{"compound": "Cu3Hg2Ga3Ge4Te16", "space_group": "P-4", "method": "DFT (r2SCAN)", "bulk modulus [GPa]": 31}
{"compound": "TcAlGe", "space_group": "P4/nmm", "method": "DFT (r2SCAN)", "bulk modulus [GPa]": 188}